DFT results

NiAs-type NbS, +1.5% biaxial strain parallel to (10-10); HSE06; DOS near E_F (about ±0.2 eV) 0.562 states/eV per atom; average Fermi velocity 6.532 10⁵ m/s; total energy per atom referenced to zero strain 7.177 meV/atom; mean biaxial stress (tension positive) 5.120 GPa
BaCo2B2 [I4/mmm]; MACE-MPA-0 (machine-learned potential); softest optical mode frequency at q = 0 (negative if unstable) 87.03 cm⁻¹